First-principles data

1. MgHgSn2P4 (I-4): Boltzmann equation in r2SCAN+rVV10 r2SCAN BTE coherent share of κ_lat at 300 K 1.34 %, ratio of κL in the most conductive direction to that in the least conductive at 300 K (Boltzmann transport, r²SCAN) 1.25, smallest eigenvalue of the κL tensor at 300 K (r2SCAN-BTE) 3.84 W/m-K, mean phonon Γ/ω (r2SCAN+vdW, 300 K) 0.9 %, mean κ_lat at T = 300 K obtained by solving the phonon Boltzmann equation with r2SCAN force constants 4.48 W/m-K
2. AgCuGa2O4 (P-6m2): Boltzmann equation in r2SCAN r2SCAN BTE coherent share of κ_lat at 300 K 1.00 %, ratio of κL in the most conductive direction to that in the least conductive at 300 K (Boltzmann transport, r²SCAN) 1.41, smallest eigenvalue of the κL tensor at 300 K (r2SCAN-BTE) 19.59 W/m-K, mean ratio of phonon line width to phonon frequency at 300 K (DFT-BTE, r2SCAN) 1.50 %, lattice thermal conductivity (κxx + κyy + κzz)/3 at 300 K in r2SCAN 22.3 W/m-K
3. rhombohedral Sb2Te3: Boltzmann equation in r2SCAN+rVV10 r2SCAN BTE coherent share of κ_lat at 300 K 9.66 %, ratio of κL in the most conductive direction to that in the least conductive at 300 K (Boltzmann transport, r²SCAN) 2.87, smallest eigenvalue of the κL tensor at 300 K (r2SCAN-BTE) 0.72 W/m-K, mean ratio of phonon line width to phonon frequency at 300 K (DFT-BTE, r2SCAN) 3.21 %, mean κ_lat at T = 300 K obtained by solving the phonon Boltzmann equation with r2SCAN force constants 1.61 W/m-K [measured: thermal conductivity 2.4 W/(m K) (tetradymite, 300 K)]
4. AgIn2AsTe2 (I-4m2): Boltzmann equation in r2SCAN+rVV10 r2SCAN BTE coherent share of κ_lat at 300 K 4.21 %, ratio of κL in the most conductive direction to that in the least conductive at 300 K (Boltzmann transport, r²SCAN) 1.80, smallest eigenvalue of the κL tensor at 300 K (r2SCAN-BTE) 1.28 W/m-K, mean ratio of phonon line width to phonon frequency at 300 K (DFT-BTE, r2SCAN) 4.75 %, isotropically averaged lattice contribution to the thermal conductivity at 300 K (vdW-corrected r2SCAN) 1.97 W/m-K
5. SrCaZnP2 (Cmc21): Boltzmann equation in r2SCAN r2SCAN BTE coherent share of κ_lat at 300 K 5.57 %, ratio of κL in the most conductive direction to that in the least conductive at 300 K (Boltzmann transport, r²SCAN) 3.94, smallest eigenvalue of the κL tensor at 300 K (r2SCAN-BTE) 1.05 W/m-K, mean ratio of phonon line width to phonon frequency at 300 K (DFT-BTE, r2SCAN) 1.97 %, mean κ_lat at T = 300 K obtained by solving the phonon Boltzmann equation with r2SCAN force constants 2.39 W/m-K, direction-averaged κL (r2SCAN, 300 K, 50 nm grains) 1.6 W/m-K
6. Cu2SiSe2S (Cmc21): Boltzmann equation in r2SCAN r2SCAN BTE coherent share of κ_lat at 300 K 3.00 %, ratio of κL in the most conductive direction to that in the least conductive at 300 K (Boltzmann transport, r²SCAN) 1.18, smallest eigenvalue of the κL tensor at 300 K (r2SCAN-BTE) 3.95 W/m-K, average frequency-normalised phonon broadening at 300 K at the r2SCAN level 3.3 %, mean κ_lat at T = 300 K obtained by solving the phonon Boltzmann equation with r2SCAN force constants 4.19 W/m-K
7. Ba2Y2O5 (C2/m): Boltzmann equation in r2SCAN r2SCAN BTE coherent share of κ_lat at 300 K 7.06 %, ratio of κL in the most conductive direction to that in the least conductive at 300 K (Boltzmann transport, r²SCAN) 1.49, smallest eigenvalue of the κL tensor at 300 K (r2SCAN-BTE) 3.59 W/m-K, mean ratio of phonon line width to phonon frequency at 300 K (DFT-BTE, r2SCAN) 3.04 %, lattice thermal conductivity (κxx + κyy + κzz)/3 at 300 K in r2SCAN 4.7 W/m-K
8. Li3Be3As2P (Cmme): Boltzmann equation in r2SCAN r2SCAN BTE coherent share of κ_lat at 300 K 7.87 %, lattice thermal conductivity anisotropy κ_max/κ_min at 300 K (r2SCAN) 2, lowest directional κL at 300 K (r2SCAN) 3.00 W/m-K, average frequency-normalised phonon broadening at 300 K at the r2SCAN level 3.2 %, mean κ_lat at T = 300 K obtained by solving the phonon Boltzmann equation with r2SCAN force constants 4.51 W/m-K